Computed values

compound	space group	theory	remark	average frequency-normalised phonon broadening at 300 K from r2SCAN including dispersion interactions [%]
Ti4InAlN2	P-3m1	Boltzmann equation in r2SCAN+rVV10	-	0.5
Ga2BiAs	I-42d	Boltzmann equation in r2SCAN+rVV10	-	0.9
monoclinic AgLa4Te3	P2/c, no. 13	Boltzmann equation in r2SCAN+rVV10	-	0.8
monoclinic AgCdInPo3	Cm, no. 8	Boltzmann equation in r2SCAN+rVV10	-	9.8
monoclinic Cu2HgSSe3Sn	Cm, no. 8	Boltzmann equation in r2SCAN+rVV10	-	5.1
orthorhombic Ag2GeS4Sr	I222, no. 23	Boltzmann equation in r2SCAN+rVV10	-	8.4
orthorhombic silver sulphide (Ag2S)	Cmcm, no. 63	Boltzmann equation in r2SCAN+rVV10	-	39.9
tetragonal AsCuIn2S2	I-4m2, no. 119	Boltzmann equation in r2SCAN+rVV10	-	2.0
rhombohedral AsSbTe3	R3m, no. 160	Boltzmann equation in r2SCAN+rVV10	relaxed again to a volume 9% larger than its try's	12.9
orthorhombic ordered HgSe0.75S0.25	Pmn21, no. 31	Boltzmann equation in r2SCAN+rVV10	-	25.5
CdPo	F-43m	Boltzmann equation in r2SCAN+rVV10	-	3.1
rhombohedral Bi2GeTe4	R-3m, no. 166	Boltzmann equation in r2SCAN+rVV10	-	8.7
tetragonal AgAsCu2Te4	I-42m, no. 121	Boltzmann equation in r2SCAN+rVV10	-	2.4
rhombohedral Sb8Se3	R-3m, no. 166	Boltzmann equation in r2SCAN+D4	-	8.2
monoclinic AgCl8Mn3	C2/m, no. 12	Boltzmann equation in r2SCAN+rVV10	-	11.5